We ran PBEsol on Co₂BiO₆(11-20) in P-31m (thickness t = 4.9 Å) and found that its surface energy γ is 1.16 J/m².
We ran PBEsol on AuCu₂Zn(100) in I-4m2 (thickness t = 3.8 Å) and found that its surface energy γ is 1.50 J/m².
We ran HSE06 on Au₃Ge₂(100) in P-1 (thickness t = 9.8 Å) (remark: doubtful: it includes the strain energy of another functional's geometry) and found that its surface energy γ is 0.62 J/m².
When CoCuSn₄(11-20) in R-3m (thickness t = 8.8 Å) is calculated with SevenNet-l3i5 (machine-learned potential), the surface energy γ is 0.49 J/m².
When PdAuAl₄(101) in P4/mmm (thickness t = 13.7 Å) is calculated with optB88-vdW (remark: doubtful: it includes the strain energy of another functional's geometry), the surface energy γ is 1.25 J/m².
We ran r2SCAN+D3(BJ) on the (110) surface of Sr3Al2Ge4 in C2/m (7.9 Å film) and found that its surface energy γ is 0.94 J/m².
When ZrNb₂Mo(110) in P4/mmm (thickness t = 9.1 Å) is calculated with r2SCAN+SOC, the surface energy γ is 2.03 J/m².
We ran r2SCAN on MgSc₂Sn₂(100) in P4/mbm (thickness t = 3.7 Å) and found that its surface energy γ is 1.19 J/m².
We ran r2SCAN+SOC on the (001) surface of Ag3TeS3 in P21/m (8.1 Å film) and found that its surface energy γ is 0.33 J/m².
We ran r2SCAN on GdAuSn(10-10) in P6₃mc (thickness t = 12.1 Å) and found that its surface energy γ is 1.33 J/m².
When the (010) surface of Al3PAs2 in Imm2 (11.9 Å film) is calculated with TPSS, the surface energy γ is 0.74 J/m².
We ran MACE-MPA-0 (machine-learned potential) on CdZn₄O₅(100) in I-4 (thickness t = 11.0 Å) and found that its surface energy γ is 1.25 J/m².
We ran PET-MAD-S 1.6+D3(BJ) (machine-learned potential) on Pb₂HgS₂I₂(010) in C2/m (thickness t = 8.9 Å) and found that its surface energy γ is 0.32 J/m².
We ran r2SCAN on Rh₄Ni₅(100) in I4/mmm (thickness t = 3.9 Å) and found that its surface energy γ is 2.43 J/m².
When La₂IrRhB₂N₂(001) in P-4m2 (thickness t = 22.5 Å) is calculated with PET-OMAD-S (machine-learned potential), the surface energy γ is 0.65 J/m².
We ran MACE-MPA-0 (machine-learned potential) on La₅SnTe₄(100) in I4/m (thickness t = 10.2 Å) and found that its surface energy γ is 0.66 J/m².
When YCo₂Ge₂(100) in I4/mmm (thickness t = 3.9 Å) is calculated with r2SCAN+rVV10, the surface energy γ is 2.02 J/m².
We ran MACE-MPA-0 (machine-learned potential) on the (100) surface of CaSnS2 in P4/nmm (8.1 Å film) and found that its surface energy γ is 0.37 J/m².
When Ga₂Al₂P₃As(11-20) in P3m1 (thickness t = 7.8 Å) is calculated with r2SCAN, the surface energy γ is 0.80 J/m².
We ran PET-OMAD-S (machine-learned potential) on HfZrAuAg(110) in P4mm (thickness t = 12.2 Å) and found that its surface energy γ is 1.60 J/m².
When LaRhPdIn₂(100) in P4/nmm (thickness t = 4.5 Å) is calculated with vdW-DF3-opt1 (remark: doubtful: it includes the strain energy of another functional's geometry), the surface energy γ is 0.95 J/m².
We ran r2SCAN on Ti₃TaRu₂(110) in P4/mmm (thickness t = 4.3 Å) and found that its surface energy γ is 2.39 J/m².
When the (010) surface of RbK2Cl3 in Immm (9.5 Å film) is calculated with TPSS (remark: doubtful: it includes the strain energy of another functional's geometry), the surface energy γ is 0.09 J/m².
We ran vdW-DF-cx on the (110) surface of VRuIrGa in F-43m (6.4 Å film) (remark: doubtful: it includes the strain energy of another functional's geometry) and found that its surface energy γ is 2.37 J/m².
We ran r2SCAN+SOC on the (11-20) surface of Cs2K2HgSb2 in R-3m (12.2 Å film) (remark: doubtful: it includes the strain energy of another functional's geometry) and found that its surface energy γ is 0.21 J/m².
We ran r2SCAN on AgCuZn₂(11-20) in R-3m (thickness t = 5.5 Å) (remark: doubtful: it includes the strain energy of another functional's geometry) and found that its surface energy γ is 1.10 J/m².
When MgZn₂P₂(11-20) in P-3m1 (thickness t = 9.8 Å) is calculated with PBEsol, the surface energy γ is 0.90 J/m².
We ran HSE06 on the (110) surface of HfTiNbPd in P4mm (6.9 Å film) (remark: doubtful: it includes the strain energy of another functional's geometry) and found that its surface energy γ is 2.07 J/m².
We ran HSE12s on HgZn₃STe₃(11-20) in P3m1 (thickness t = 6.4 Å) (remark: doubtful: it includes the strain energy of another functional's geometry) and found that its surface energy γ is 0.15 J/m².
We ran r2SCAN on Sc₂PdAg(110) in P4/mmm (thickness t = 7.0 Å) and found that its surface energy γ is 1.24 J/m².
When CsLiPbSe₂(100) in C2/m (thickness t = 7.6 Å) is calculated with HSE06, the surface energy γ is 0.03 J/m².
When RuPtP(110) in F-43m (thickness t = 11.8 Å) is calculated with r2SCAN+SOC, the surface energy γ is 1.83 J/m².